[r2SCAN+rVV10] LaSbTe3 in P21: theoretical energy gap = 0.00 eV
[r2SCAN+rVV10] Ga2Ge3Bi5 in R-3m: cell volume per atom = 31.0 Å³/atom